HSE06 predicts that a Hf_{La}-Y_{La} pair in hexagonal La2O3 (charge-state-specific ground-state geometry) (remark: the supercell may bias an open shell's anisotropy; not checked against measurements) has a change in defect formation energy at -1.5% volumetric strain under hydrostatic deformation, charge state 0 of -53 meV, a change in defect formation energy at +1.5% volumetric strain under hydrostatic deformation, charge state 0 of 22 meV, an E_form(ε_biax = -2%) − E_form(ε_biax = 0), (001) plane, q = 0 of -412 meV, an E_form(ε = -1%) − E_form(ε = 0), uniaxial σ ∥ [100], q = 0, lowest-energy orientation of -64 meV and an E_form(ε = +1%) − E_form(ε = 0), uniaxial σ ∥ [100], q = 0, lowest-energy orientation of -20 meV.
HSE06 gives a S_{N}-Si_{Al} pair in aluminum nitride AlN (charge-state-specific ground-state geometry) (remark: not checked against measurements) a change in defect formation energy at -1.5% volumetric strain under hydrostatic deformation, charge state 0 of 265 meV, a change in defect formation energy at +1.5% volumetric strain under hydrostatic deformation, charge state 0 of -260 meV, an E_form(ε_biax = -2%) − E_form(ε_biax = 0), (001) plane, q = 0 of 398 meV, an E_form(ε_biax = +2%) − E_form(ε_biax = 0), (001) plane, q = 0 of -428 meV, an E_form(ε = -1%) − E_form(ε = 0), uniaxial σ ∥ [100], q = 0, lowest-energy orientation of 32 meV and an E_form(ε = +1%) − E_form(ε = 0), uniaxial σ ∥ [100], q = 0, lowest-energy orientation of -95 meV.
HSE06 predicts that a Be_{B}-Si_{B} pair in cubic BAs [F-43m] (charge-state-specific ground-state geometry) (remark: not checked against measurements) has a change in defect formation energy at -1.5% volumetric strain under hydrostatic deformation, charge state 0 of 261 meV, a change in defect formation energy at +1.5% volumetric strain under hydrostatic deformation, charge state 0 of -255 meV, an E_f(ε) − E_f(0) for charge state q = 0, biaxial strain ε = -2% in the (001) plane, most favorable orientation of 509 meV, an E_f(ε) − E_f(0) for charge state q = 0, biaxial strain ε = +2% in the (001) plane, most favorable orientation of -529 meV, an E_form(ε = -1%) − E_form(ε = 0), uniaxial σ ∥ [110], q = 0, lowest-energy orientation of 117 meV and an E_form(ε = +1%) − E_form(ε = 0), uniaxial σ ∥ [110], q = 0, lowest-energy orientation of -132 meV.
HSE06 predicts that Ga_{P} in indium phosphide InP (charge-state-specific ground-state geometry) has a ΔEf (q = -1, EF = E_VBM) at a hydrostatic volume change ΔV/V0 = -1.5% of 66 meV, a ΔEf (q = -1, EF = E_VBM) at a hydrostatic volume change ΔV/V0 = +1.5% of -69 meV, a change in defect formation energy at -2% biaxial strain in the (001) plane, most favorable orientation, charge state -1, Fermi level at the VBM of -72 meV, a change in defect formation energy at +2% biaxial strain in the (001) plane, most favorable orientation, charge state -1, Fermi level at the VBM of -298 meV, an E_form(ε = -1%) − E_form(ε = 0), uniaxial σ ∥ [110], q = -1, EF = EV, lowest-energy orientation of -83 meV and an E_form(ε = +1%) − E_form(ε = 0), uniaxial σ ∥ [110], q = -1, EF = EV, lowest-energy orientation of -72 meV.
HSE06 predicts that an Al_{Y}-F_{O} pair in cubic Y2O3 [Ia-3] (charge-state-specific ground-state geometry) (remark: not checked against measurements) has a ΔEf (q = +1, EF = E_VBM) at a hydrostatic volume change ΔV/V0 = -1.5% of -184 meV, a ΔEf (q = +1, EF = E_VBM) at a hydrostatic volume change ΔV/V0 = +1.5% of 169 meV, a change in defect formation energy at -2% biaxial strain in the (001) plane, most favorable orientation, charge state +1, Fermi level at the VBM of -254 meV, a change in defect formation energy at +2% biaxial strain in the (001) plane, most favorable orientation, charge state +1, Fermi level at the VBM of 227 meV, an E_form(ε = -1%) − E_form(ε = 0), uniaxial σ ∥ [110], q = +1, EF = EV, lowest-energy orientation of -57 meV and an E_form(ε = +1%) − E_form(ε = 0), uniaxial σ ∥ [110], q = +1, EF = EV, lowest-energy orientation of 26 meV.
HSE06 gives a Ta_{Hf}-V_{Zr} pair in hafnium zirconium oxide HfZrO4 [Pc] (ordered phase of the alloy, minimum-energy defect configuration at each q) (remark: the supercell may bias an open shell's anisotropy; not checked against measurements) a ΔEf (q = -4, EF = E_VBM) at a hydrostatic volume change ΔV/V0 = -1.5% of 164 meV, a ΔEf (q = -4, EF = E_VBM) at a hydrostatic volume change ΔV/V0 = +1.5% of -171 meV, a strain-induced shift in formation energy under -2% in-plane biaxial strain on (001), q = -4, EF = E_VBM of 50 meV, a strain-induced shift in formation energy under +2% in-plane biaxial strain on (001), q = -4, EF = E_VBM of -232 meV, a change in defect formation energy at -1% strain under uniaxial stress along [100], charge state -4, Fermi level at the VBM of -69 meV and a change in defect formation energy at +1% strain under uniaxial stress along [100], charge state -4, Fermi level at the VBM of 50 meV.
HSE06 predicts that N on O's site next to a vacancy of O in Si2N2O [Cmc21] (in its lowest form at each charge) (remark: not checked against measurements) has a ΔEf (q = +1, EF = E_VBM) at a hydrostatic volume change ΔV/V0 = -1.5% of 100 meV, a ΔEf (q = +1, EF = E_VBM) at a hydrostatic volume change ΔV/V0 = +1.5% of -126 meV, a strain-induced shift in formation energy under -2% in-plane biaxial strain on (001), q = +1, EF = E_VBM of 161 meV, a strain-induced shift in formation energy under +2% in-plane biaxial strain on (001), q = +1, EF = E_VBM of -452 meV, a change in defect formation energy at -1% strain under uniaxial stress along [100], charge state +1, Fermi level at the VBM of 31 meV and a change in defect formation energy at +1% strain under uniaxial stress along [100], charge state +1, Fermi level at the VBM of -54 meV.
HSE06 predicts that a Mg_{Si}-Ti_{Si} pair in beta-Si3N4 (charge-state-specific ground-state geometry) (remark: not checked against measurements) has a ΔEf (q = -2, EF = E_VBM) at a hydrostatic volume change ΔV/V0 = -1.5% of 408 meV, a ΔEf (q = -2, EF = E_VBM) at a hydrostatic volume change ΔV/V0 = +1.5% of -407 meV, a strain-induced shift in formation energy under -2% in-plane biaxial strain on (001), q = -2, EF = E_VBM of 568 meV, a strain-induced shift in formation energy under +2% in-plane biaxial strain on (001), q = -2, EF = E_VBM of -680 meV, an E_form(ε = -1%) − E_form(ε = 0), uniaxial σ ∥ [100], q = -2, EF = EV, lowest-energy orientation of 52 meV and an E_form(ε = +1%) − E_form(ε = 0), uniaxial σ ∥ [100], q = -2, EF = EV, lowest-energy orientation of -122 meV.
HSE06 gives a Zr_{Si}-V_{Si} pair in α-quartz SiO2 [P3221] (charge-state-specific ground-state geometry) (remark: the supercell may bias an open shell's anisotropy; depends on the cell's size; not checked against measurements) a ΔEf (q = -1, EF = E_VBM) at a hydrostatic volume change ΔV/V0 = -1.5% of 20 meV, a ΔEf (q = -1, EF = E_VBM) at a hydrostatic volume change ΔV/V0 = +1.5% of -11 meV, a strain-induced shift in formation energy under -2% in-plane biaxial strain on (001), q = -1, EF = E_VBM of 26 meV, an E_form(ε = -1%) − E_form(ε = 0), uniaxial σ ∥ [100], q = -1, EF = EV, lowest-energy orientation of -114 meV and an E_form(ε = +1%) − E_form(ε = 0), uniaxial σ ∥ [100], q = -1, EF = EV, lowest-energy orientation of -82 meV.
HSE06 predicts that Re on Zn's site in wurtzite ZnO [P63mc] (in its lowest form at each charge) (remark: not checked against measurements) has a ΔEf (q = +2, EF = E_VBM) at a hydrostatic volume change ΔV/V0 = -1.5% of 163 meV, a ΔEf (q = +2, EF = E_VBM) at a hydrostatic volume change ΔV/V0 = +1.5% of -163 meV, a strain-induced shift in formation energy under -2% in-plane biaxial strain on (001), q = +2, EF = E_VBM of 399 meV, a strain-induced shift in formation energy under +2% in-plane biaxial strain on (001), q = +2, EF = E_VBM of -414 meV, an E_form(ε = -1%) − E_form(ε = 0), uniaxial σ ∥ [100], q = +2, EF = EV, lowest-energy orientation of 42 meV and an E_form(ε = +1%) − E_form(ε = 0), uniaxial σ ∥ [100], q = +2, EF = EV, lowest-energy orientation of -51 meV.
HSE06 predicts that a Mg_{Zr}-Mg_{Zr} pair in m-ZrO2 (charge-state-specific ground-state geometry) (remark: the pair may not be bound; not checked against measurements) has a ΔEf (q = -4, EF = E_VBM) at a hydrostatic volume change ΔV/V0 = -1.5% of 96 meV, a ΔEf (q = -4, EF = E_VBM) at a hydrostatic volume change ΔV/V0 = +1.5% of -37 meV, a strain-induced shift in formation energy under -2% in-plane biaxial strain on (001), q = -4, EF = E_VBM of 432 meV, a strain-induced shift in formation energy under +2% in-plane biaxial strain on (001), q = -4, EF = E_VBM of -308 meV, a change in defect formation energy at -1% strain under uniaxial stress along [100], charge state -4, Fermi level at the VBM of 164 meV and a change in defect formation energy at +1% strain under uniaxial stress along [100], charge state -4, Fermi level at the VBM of -158 meV.
HSE06 gives a Sn_{C}-V_{C} pair in cubic C [Fd-3m] (charge-state-specific ground-state geometry) a change in defect formation energy at -1.5% volumetric strain under hydrostatic deformation, charge state 0 of 457 meV, a change in defect formation energy at +1.5% volumetric strain under hydrostatic deformation, charge state 0 of -449 meV, an E_f(ε) − E_f(0) for charge state q = 0, biaxial strain ε = -2% in the (001) plane, most favorable orientation of 1048 meV, an E_f(ε) − E_f(0) for charge state q = 0, biaxial strain ε = +2% in the (001) plane, most favorable orientation of -1074 meV, an E_form(ε = -1%) − E_form(ε = 0), uniaxial σ ∥ [110], q = 0, lowest-energy orientation of 120 meV and an E_form(ε = +1%) − E_form(ε = 0), uniaxial σ ∥ [110], q = 0, lowest-energy orientation of -407 meV.